[r2SCAN meta-GGA] CsCu4S3 (P4/mmm): maximum ρλ over the transport axes = 245 ×10⁻¹⁶ Ω m²
[r2SCAN meta-GGA] Sr2Rh2Ga3 (C2/m): maximum ρλ over the transport axes = 32.4 ×10⁻¹⁶ Ω m²